Simulation summary

tin bismuth niobium oxide (Sn₂BiNbO₆) in R3, +3% uniaxial strain parallel to [112̄0]
functional: rev-vdW-DF2
calculated VBM–CBM gap: 2.0 eV

Ag₅FCl₄ in I4/mmm, +2.4% (001) biaxial strain
functional: PBE0
calculated VBM–CBM gap: 2.6 eV

Fe2Ir4GaAl in P4/mmm
functional: HSE06
calculated VBM–CBM gap: 0.0 eV

intermetallic Mo₂Ag₂NiAl₃ in P4mm
functional: WC
calculated VBM–CBM gap: 0.0 eV

lead cadmium selenide (Pb₃CdSe₄) in Amm2, external pressure of 1 GPa
functional: evGW0@PBEsol
calculated VBM–CBM gap: 0.7 eV

intermetallic Ti₄WCo in Cmmm
functional: HISS+SOC
calculated VBM–CBM gap: 0.0 eV

sodium oxide in R3̄m
functional: r²SCAN
calculated VBM–CBM gap: 1.5 eV

8H-zinc sulfide
functional: LDA
calculated VBM–CBM gap: 2.0 eV
measured: band gap 3.83 eV (8H)